Computed values

| Formula | Symmetry | System | Theory | Remark | Result | observed |
|---|---|---|---|---|---|---|
| CH3CCH on the Al/Co-terminated (110) surface of CoAl | - | - | optB88-vdW//rev-vdW-DF2 | the same calculation in rev-vdW-DF2 missed its lab check on binding energies | Gibbs free energy change on adsorption (harmonic) at 200 °C and 10 Pa -1.46 eV; Gibbs free energy change on adsorption (harmonic) at 300 °C and 10 Pa -1.19 eV; Gibbs free energy change on adsorption (harmonic) at 400 °C and 10 Pa -0.93 eV | - |
| Ge-Si bond breaking by OH⁻(aq) in SiGe modeled as a Ge(SiH3)2(OH)-SiH3 cluster | - | 3 further explicit waters, etchant at 1 mol/L, direct path with no adduct | LC-ωPBE-D3(BJ)/SMD//B3LYP-D4 | this method missed its lab check | Gibbs free energy of the reactant complex relative to the separated reactants at 25 °C 10.3 kJ/mol; Gibbs free energy of the intermediate (bond cleaved, new group on the central atom) relative to the separated reactants at 25 °C 94.9 kJ/mol; Gibbs energy ΔG of transition state 2 (transfer of hydrogen) relative to the infinitely separated reactants at 25 °C 98.7 kJ/mol; product-complex free energy at 25 °C, referenced to the free reactants 14.3 kJ/mol | - |
| hydroxylated monoclinic HfO2 (-111) facet with 2.3 terminal OH and 2.3 μ-OH groups per nm² | - | C atom (bonded to 3 H and C) of intact adsorbed BuOH, coverage 0.76 per nm² | r2SCAN+rVV10 | - | bonded C–H distance 1.09 angstrom; carbon–carbon bond length 1.52 angstrom; Δz above the uppermost heavy atom of the adsorbate-free surface 2.4 angstrom | - |
| Hf(NEtMe)4 adsorbed on hydroxylated bixbyite Y2O3(111), with 3.1 bridging OH per nm² | - | coverage 0.52 per nm², intact | HSE06-D3//r2SCAN+rVV10 | not checked against measurements; at best metastable, as a reacted form is lower in r2SCAN+rVV10; a bond of the surface opens | E_slab+ads − E_slab − E_ads,free -2.53 eV | - |
| gaseous GaCl2(OSiH3) | - | name: dichloro(siloxo)gallium | binary-encounter-Bethe (BEB) theory on Hartree-Fock orbitals with an ωB97M-V threshold | not checked against measurements | electron-impact ionization rate constant (Maxwellian EEDF, Te = 2 eV) 1.9e-16 m³/s; electron-impact ionization rate constant (Maxwellian EEDF, Te = 3 eV) 2e-15 m³/s; electron-impact ionization rate constant (Maxwellian EEDF, Te = 5 eV) 1.5e-14 m³/s; electron-impact ionization rate constant (Maxwellian EEDF, Te = 10 eV) 8.9e-14 m³/s | - |
| glassy Sc2O3 | - | reaction Sc-O + H2O → Sc-OH + H-O of one molecule with one Sc-O bond, at one 2.11 Å bond picked for a low transition state and for a low product, with the attacked Sc bonded to 6 O, and the leaving O to 4 Sc at angles of 101°, 104° and 113° to the bond | r2SCAN on r2SCAN+rVV10 geometries | the same calculation in r2SCAN+rVV10 missed its lab check on reaction energies; a learned potential made the glass; other bonds change too; the search is unsure in glasses with a metal; the attacked bond doesn't fully break | energy change on reaction, starting from the free gas and the gas-free glass (negative when favoured) -0.69 eV | - |
| amorphous 2:1:2 indium-gallium-zinc oxide | - | Zn atom (bonded to 4 O; 3.27 Å from the defect) at interstitial H (charge -1; as H on metal; nearest metals Zn at 1.6 Å, Zn at 1.7 Å, Ga at 2.8 Å, Zn at 3.3 Å and Ga at 3.3 Å) | r2SCAN | such values missed their lab check; a learned potential made the glass; usually not the lowest form at this charge | ⁶⁷Zn C_Q 25.4 MHz; EFG tensor asymmetry 0.50 | - |
| monoclinic ZrO2 (P21/c) alloyed with In and Nb at 3.12% and 3.12% of the metal sites, respectively | - | stress-free, one quasi-random Zr30InNbO64 cell | HSE06 | not checked against measurements | pseudocubic lattice parameter, shortest axis 5.146 angstrom; intermediate pseudocubic lattice parameter 5.192 angstrom; max(apc, bpc, cpc) 5.324 angstrom | - |
| MgO | Fm-3m | interstitial O, charge +1, spin 1/2, about C2h symmetry, nucleus: O with 1 O at 1.32 Å and 3 Mg at 1.95 to 2.12 Å, part of the defect and with the most spin, mean of 2 alike | HSE06 | - | ¹⁷O isotropic hyperfine coupling constant -30.2 MHz; anisotropic ¹⁷O hyperfine coupling constant b (A∥ = a + 2b) -70.7 MHz; Voronoi atomic spin population ρ 0.377 electrons; spin-up minus spin-down s occupation in the atom's PAW sphere 0.006 electrons; p contribution to the site's PAW-sphere spin magnetisation 0.328 electrons | - |
| Mo(CO) on β-Mo2N(001) with both Mo and N atoms in the terminating layer | - | - | RPBE//rev-vdW-DF2 | the same calculation in rev-vdW-DF2 missed its lab check | formation energy ΔEf with respect to solid molybdenum and gaseous CH4, H2O and H2 3.30 eV | - |
| cubic zinc-blende (F-43m) Al0.67Sc0.33N with 12.5% O on the anion sublattice and compensating cation vacancies on 4.17% of cation sites | - | stress-free, one quasi-random Al30Sc16N42O6 cell | r2SCAN+rVV10 | - | effective CN of Sc 4.1; mean interatomic distance from Sc to its bonded neighbors 2.077 angstrom; effective CN of Al 4.0; mean interatomic distance from Al to its bonded neighbors 1.894 angstrom; effective CN of N 3.7; mean interatomic distance from N to its bonded neighbors 1.942 angstrom | - |
| a free-standing (011) film of 10 cation layers cut from polar orthorhombic (Pca21) ZrO2 | - | polar axis c, bare, faces named by its polarization as cut | r2SCAN+rVV10 | not checked against measurements; the film left that phase as it relaxed, and what it became depends on the search | average Bader charge on the cations of cation plane 7, counting from the surface with positive polarization charge 2.67 e; average Bader charge on the cations of cation plane 8, counting from the surface with positive polarization charge 2.66 e; average Bader charge on the cations of cation plane 9, counting from the surface with positive polarization charge 2.64 e; average Bader charge on the cations of cation plane 10, counting from the surface with positive polarization charge 2.62 e | - |
| wurtzite AlN | - | point defect C_Al, charge -1, C relaxed off the site, no free-carrier scattering, 1e20 defects/cm³, averaged over directions | PBEsol (partly with r2SCAN force constants) + T-matrix and Boltzmann transport | the same calculation in r2SCAN missed its lab check on dopants that give free carriers; the defect's scattering is probably a little low | lattice thermal conductivity at 300 K with a boundary scattering length of 20 nm 26.3 W/m-K; lattice thermal conductivity at 300 K with a boundary scattering length of 100 nm 53.9 W/m-K; lattice thermal conductivity at 300 K with a boundary scattering length of 1000 nm 98.7 W/m-K | - |
| first saddle point along the Si–Ge bond-breaking path for SiH(SiH3)2-GeH3 (SiGe cluster model) + H2O in the aqueous phase | - | 3 further explicit waters, in pure water, direct path with no adduct; at this point: Si-O forms and Si-Ge breaks | ωB97M-V/SMD//B3LYP-D4 | - | bond order (Wiberg) of the Si–Ge linkage to the departing fragment 0.30; IAO atomic charge at the Si centre 0.55 e; IAO charge on the leaving Ge -0.24 e; Wiberg bond order of the Si–O bond being formed 0.57 | - |
| second transition state in the aqueous oxidation of the Si-Ge bond of Si(OH)3-GeH3 (a cluster model of SiGe) by peracetic acid | - | 3 further explicit waters, etchant at 1 mol/L, multistep oxidation; at this point: H transfer | ωB97M-V/SMD//B3LYP-D4 | - | bond order (Wiberg) of the Si–Ge linkage to the departing fragment 0.82; IAO atomic charge at the Si centre 1.55 e; IAO charge on the leaving Ge 0.12 e | - |
| iPrOH adsorbed on Ir(111), with a quarter layer of O in fcc hollows (2×2) | - | coverage 0.98 per nm², intact | r2SCAN+rVV10 | - | Bader net charge on the adsorbed molecule or its fragments 0.13 e; Δφ upon adsorption -1.09 eV | - |
| pristine RuAl(110) | - | C atom (bonded to O and Mo; one of 3 alike) of intact adsorbed Mo(CO)6, coverage 1.00 per nm² | r2SCAN+rVV10 | at best metastable, as a reacted form is lower | bonded C–O distance 1.14 angstrom; bonded C–Mo distance 2.01 angstrom; Δz above the uppermost heavy atom of the adsorbate-free surface 3.8 angstrom | - |
| α-quartz SiO2 | - | point defect O_i, net spin 1 μB at charge -1 and 0 μB at charge -2, in a metastable form at charge -2 | DD-r2SCAN | - | E(-1/-2) - E_VBM 6.30 eV; E_CBM - E(-1/-2) 4.29 eV | - |
| OH* → H* + O* on O-precovered Rh(111) (7.9 O atoms/nm²) | - | 1.01 nm² cell | harmonic transition-state theory on r2SCAN+rVV10//rev-vdW-DF2 | the same calculation in rev-vdW-DF2 missed its lab check on clean surfaces' barriers; the layer rearranges into a higher form than its reference, and a lower one may exist; the search may have missed a lower arrangement of the layer; the slab's lower magnetic state isn't used | log10 of the forward rate coefficient in s⁻¹ at 200 °C -1.2; log10 of the forward rate coefficient in s⁻¹ at 300 °C 1.3; log10 of the forward rate coefficient in s⁻¹ at 400 °C 3.1; log10 of the reverse rate constant in s⁻¹ at 300 °C, per site at unit coverages 3.4 | - |
| amorphous 3:1:2 indium-gallium-zinc oxide | - | O atom (bonded to 2 In and 2 Zn; 2.69 Å from the defect) at an O vacancy holding one H (charge -1; as H on metal; the missing O was bonded to 3 In and 1 Zn; nearest metals Zn at 1.7 Å, In at 2.1 Å, In at 2.4 Å, In at 2.5 Å and In at 3.5 Å) | HSE06 on r2SCAN geometries | such values missed their lab check; a learned potential made the glass; it may ionize in a larger cell; metals trap two of the electrons, and in HSE06 such forms are almost never as stable as charge +1 | ¹⁷O quadrupole coupling constant (C_Q) 4.60 MHz | - |
| an isolated pair of neutral Na and Ge atoms | - | lowest electronic state found | scalar-relativistic r2SCAN | - | excitation energy from the lowest to the next electron configuration found at 1.6 Å 0.50 eV; excitation energy from the lowest to the next electron configuration found at 1.8 Å 0.96 eV; excitation energy from the lowest to the next electron configuration found at 2.4 Å 0.90 eV | - |
| β-Si3N4(0001) slab carrying 6.0 OH and 6.0 NH surface groups per nm² | - | reaction O-H* + Ru(tmm)(CO)3 → O-Ru(CO)3(tmm·H)* (Ru(tmm)(CO)3 = tricarbonyl(trimethylenemethane)ruthenium), 1.50 nm² cell | HSE06-D3(BJ)//r2SCAN+rVV10 | not checked against measurements; the slab has a lower form | adsorbed-product state energy with respect to the isolated reactants -0.53 eV | - |
| sinoite (Si2N2O) | - | (V_O–V_O) defect complex, charge -2, atom: Si with 3 N at 1.75 to 1.96 Å and 1 Si at 2.31 Å, 1.3 Å from the defect | HSE06 ΔSCF on r2SCAN geometries | such values missed their lab check; the frozen core may make Si's shifts 10 to 20% too large | change in silicon 2p binding energy from its perfect-crystal value -2.96 eV | - |
| amorphous 1:4:1 indium-gallium-zinc oxide | - | O atom (bonded to 1 In and 2 Ga; 3.18 Å from the defect) at an O vacancy (charge 0; the missing O was bonded to 3 Ga; nearest metals Ga at 1.6 Å, Ga at 1.7 Å, Ga at 2.4 Å, Ga at 2.8 Å and Ga at 3.2 Å) | r2SCAN | not checked against measurements; a learned potential made the glass; with the core hole its sign may differ | initial-state O 1s core-level shift (CLS) from the mean O binding energy in the defect-free film -0.47 eV; initial-state O 1s core-level binding energy shift relative to the same atom in the defect-free structure -0.11 eV | - |
| zinc-blende AlP | F-43m, no. 216 | point defect H_P, neutral, H relaxed off the site, like an interstitial beside a vacancy | r2SCAN | - | smallest eigenvalue of the on-site force-constant matrix of H 1.7 eV/Å²; H self-force constant in the principal direction of intermediate stiffness 1.9 eV/Å²; H self-force constant along the stiffest principal axis 6.1 eV/Å² | - |
| the aqueous cleavage of the B-O bond of [B(OH)F2-OSiH3]⁻ (a cluster model of borosilicate glass) by HF2⁻ | - | 3 further explicit waters, etchant at 1 mol/L, dissociative path | ωB97M-V/C-PCM//B3LYP-D4 | this method missed its lab check; the change with temperature is unreliable; continuum solvation is poor at so high a charge; rough, as its top isn't a saddle | log10 of the reaction rate per bond in 1/s from the Eyring equation at 80 °C with 1 M etchant -2.5 | - |
| Cu | Fm-3m | (465) surface, unreconstructed, vicinal to (111) | RPBE on rescaled PBEsol geometries | not checked against measurements | work function φ 4.40 eV | Cu (Fm-3m): work function = 4.6 eV (typical value) |
| CH3CC adsorbed on Ru(0001) precovered with 2.0 CN per nm² | - | 1.02 nm² cell | optB88-vdW//rev-vdW-DF2 | the same calculation in rev-vdW-DF2 missed its lab check on clean surfaces | formation energy (reference species: CH4(g), H2(g)) 2.37 eV; weakening of adsorption relative to the clean surface (positive if weaker) 0.03 eV | - |
| Pca2₁ Hf0.5Zr0.5O2 with 3.12% Ba on cation sites, compensated by vacancies on 1.56% of O sites | - | stress-free, one quasi-random Zr16Hf15BaO63 cell, uniform polarization reversal with the polar and spacer layers swapping roles | r2SCAN+rVV10 | not checked against measurements | ferroelectric switching energy barrier 64.8 meV per formula unit; ΔE between final and initial polarization states, E_final − E_initial, with dopants kept on their original sites 27.7 meV per formula unit; Psp (half the switching charge along c) 48.7 μC/cm² | - |
| gaseous BCl(OH) | - | name: chloro(hydroxo)boron | ωB97X-D3(BJ) | - | net atomic charge of boron in the Hirshfeld scheme 0.12 e; net atomic charge of chlorine in the Hirshfeld scheme -0.08 e; total Hirshfeld charge on the hydroxido ligand -0.05 e; Hirshfeld spin population ρ_spin(B) 0.76; Hirshfeld spin population ρ_spin(Cl) 0.14; Hirshfeld spin on the coordinated OH group 0.11 | - |
| gaseous MoCl4Br⁻ | - | triplet, anion of: bromotetrachloromolybdenum | ωB97X-D3(BJ) | - | energy of zero-point vibrations 0.162 eV; ω_min (harmonic) 71 cm^-1; highest harmonic frequency ω_max 425 cm^-1 | - |
| wet-etch step in which NH3 in water breaks the Al-O bond of the Al2O3 cluster model Al(OH)2(H2O)-OAl(OH)2(H2O) | - | 3 further explicit waters, etchant at 1 mol/L, a path on which the metal first binds the new group | LC-ωPBE-D3(BJ)/SMD//B3LYP-D4 | this method missed its lab check; the change with temperature is unreliable; the metal has fewer neighbors than in many solids, so may react far more easily than its film; the metal may hold too few waters; ωB97M-V's barriers on metals are below measured ones; forms with a further bridge, which can be much lower, were left out | log10 of the reaction rate per bond in 1/s from the Eyring equation at 80 °C with 1 M etchant 5.1 | - |